Computed values

formula & theory & remark & rate per path of hopping in the easiest direction (25 °C) [s⁻¹] & rate per path of hopping in the easiest direction (100 °C) [s⁻¹] & rate per path of hopping in the easiest direction (250 °C) [s⁻¹] & rate per path of hopping in the easiest direction (400 °C) [s⁻¹] \\
\hline
a single Cu adatom on Ru(0001) with Zr in a quarter of its top layer & transition-state theory on r2SCAN+rVV10 & not checked against measurements; the added element's arrangement is assumed & 7.7 & 1700 & 850000 & 2.6e+07 \\
isolated Ru atom adsorbed on Cu(111) covered by two pseudomorphic Zn overlayers & transition-state theory on RPBE with r2SCAN+rVV10's prefactor & not checked against measurements; the adatom is metastable, as it's lower once it enters or rearranges the surface; functionals disagree on its spin; the added element's arrangement is assumed & 0.0088 & 7.9 & 19000 & 1.4e+06 \\